First-principles data

- Si$_2$Se, neutral vacancy on the Si sublattice (next to 4 Si) in a sheet, 24-site supercell: HSE06 hybrid DFT (remark: doubtful) EA 4.6 eV
- CoNiSi$_2$ (010) surface [#26], 17.3 Å thick film: r2SCAN+rVV10 density of states within about 0.2 eV of the Fermi energy 0.371 states/eV per atom
- wurtz-stannite MgCu$_2$SiS$_4$, As-on-Cu substitution, 1/8 substitution: PBEsol+U calculated largest gap near E$_F$ 1.385 eV, calculated highest occupied to lowest unoccupied eigenvalue gap 1.385 eV [experimental value: undoped MgCu2SiS4 (orthorhombic, Pmn21): band gap = 3.2 eV]
- Cd3Zn2S5 [Imm2], neutral Cd interstitial, 30-atom cell: M11 calculated highest occupied to lowest unoccupied eigenvalue gap 5.634 eV
- FeNbGe$_2$ (100) surface [#129], 7.2 Å thick film: DFT (PBEsol) density of states within about 0.2 eV of the Fermi energy 0.741 states/eV per atom, spin polarization ratio near the Fermi energy -5.69 %, largest local spin magnetic moment μ$_{spin}$ 2.010 μ_B
- Fe$_4$Co$_6$NiPd$_5$ [#2]: MACE-MPA-0 (machine-learned potential) average volume per atom 13 Å³ per atom
- Ir$_3$Si [#140], Rh-on-Ir substitution (13-fold site), 1/24 substitution: r2SCAN+SOC (remark: doubtful: it includes the strain energy of another functional's geometry) substitutional energy -0.2 eV
- CuCrGeS$_4$ [#12]: PBEsol+U largest local spin magnetic moment μ$_{spin}$ 3.137 μ_B
- Ti3RhPt2 [P4/mmm], (110) surface, 8.0 Å film: r2SCAN meta-GGA surface energy σ 2.2 J/m^2
- Ag$_5$Al (10$\bar{1}$0) surface [#189], 8.6 Å thick film: r2SCAN-L work function φ 4.2 eV
- Eu$_4$NiPtCu$_2$Al$_8$ [#8]: DFT (PBEsol) average volume per atom 19 Å³ per atom
- Cu$_6$InSn [#187], Zn-on-Cu substitution (site 2 of 2), 1/18 substitution: TASK density of states within about 0.4 eV of the Fermi energy 0.246 states/eV per atom